compound & symmetry & functional & result \\
\hline
La3RhCu2In3 & P-62m & r2SCAN meta-GGA & mean Bader charge (La) 1.32 e; mean Bader charge (Rh) -1.20 e; mean Bader charge (Cu) -0.95 e; mean Bader charge (In) -0.28 e \\
Ba2Au5In3 & P-4m2 & r2SCAN meta-GGA & mean Bader charge (Ba) 1.37 e; mean Bader charge (Au) -0.61 e; mean Bader charge (In) 0.09 e \\
Er11In6Si4 & I4/mmm & r2SCAN meta-GGA & mean Bader charge (Er) 1.44 e; mean Bader charge (In) -1.25 e; mean Bader charge (Si) -2.10 e \\
Nd2Co(SO4)2(TeO3)2 & P-1 & r2SCAN+U & mean Bader charge (Nd) 2.35 e; mean Bader charge (Co) 1.45 e; mean Bader charge (Te) 2.40 e; mean Bader charge (S) 4.09 e; mean Bader charge (O) -1.37 e \\
BaSrNiIr & R3m & r2SCAN+rVV10 & mean Bader charge (Ba) 0.88 e; mean Bader charge (Sr) 0.97 e; mean Bader charge (Ni) -0.45 e; mean Bader charge (Ir) -1.41 e \\
WNi2RhPt2 & Pmc21 & r2SCAN meta-GGA & mean Bader charge (W) 1.13 e; mean Bader charge (Ni) 0.10 e; mean Bader charge (Rh) -0.44 e; mean Bader charge (Pt) -0.45 e \\
Cd2VCl6 & R-3 & r2SCAN+U+rVV10 & mean Bader charge (Cd) 1.22 e; mean Bader charge (V) 1.45 e; mean Bader charge (Cl) -0.65 e \\
Na2AcInS4 & Imma & r2SCAN meta-GGA & mean Bader charge (Na) 0.86 e; mean Bader charge (In) 1.42 e; mean Bader charge (Ac) 2.06 e; mean Bader charge (S) -1.30 e \\
Ru2MnAl & P4/mmm & r2SCAN meta-GGA & mean Bader charge (Ru) -1.36 e; mean Bader charge (Mn) 0.72 e; mean Bader charge (Al) 2.00 e \\
Sn3Se & Pmm2 & r2SCAN+rVV10 & mean Bader charge (Sn) 0.30 e; mean Bader charge (Se) -0.89 e \\
Ni2Pd6Ag & P-6m2 & r2SCAN meta-GGA & mean Bader charge (Ni) 0.35 e; mean Bader charge (Pd) -0.14 e; mean Bader charge (Ag) 0.12 e \\
C12H13BF2O4 & P-1 & r2SCAN+rVV10 & mean Bader charge (C) 0.29 e; mean Bader charge (H) 0.06 e; mean Bader charge (B) 2.48 e; mean Bader charge (O) -1.26 e; mean Bader charge (F) -0.86 e \\